Calculated properties

We ran DFT (PBEsol) on a (111) slab of NiSi2 (thickness of about 9 Å, with substitution of the outermost Si by W) and found that its height between the outermost atoms is 7.972 Å and its distance from a replaced site to the nearest atom of the rest of the film is 2.387 Å. When a two-dimensional (2D) nanosheet of SnNbS2Se2 [P2/m, No. 10] (1L nanosheet) is calculated with PBE+D3(BJ), the height between the outermost atoms is 3.230 Å, the lattice constant a is 3.588 Å and the lattice constant b is 6.513 Å. We ran DFT (PBEsol) on S replacing Br in a sheet of ZrNBr (12.5% S-doped) and found that its height between the outermost atoms is 6.551 Å, its mean distance from the doped site to its 6 nearest neighbours is 2.837 Å and its change in area per atom is -0.379 %. We ran DFT (PBEsol) on Sb replacing Se in a sheet of PtSe2 (4.17% Sb-doped) and found that its height between the outermost atoms is 2.885 Å, its mean distance from the doped site to its 3 nearest neighbours is 2.645 Å and its change in area per atom is 0.223 %.